First-principles data

According to r²SCAN+rVV10, a Si atom (bonded to 3 Cl and Si, and to N of the surface; one of 2 alike) of intact adsorbed Si2Cl6 on clean (0001) surface of β-Si3N4 (adsorbed at an areal density of 0.67/nm²) (remark: the surface is metastable, as it has a lower form; partly dissociated, with a bond stretched by over 18%; at best metastable, as a reacted form is lower) has a shortest bond length Si-Cl of 2.06 Å, a longest bond length Si-Cl of 2.48 Å, a bond length Si-Si of 2.42 Å, a bond length Si-N (to the surface) of 1.75 Å and a height above the adsorbate-free surface's top heavy atom of 1.3 Å.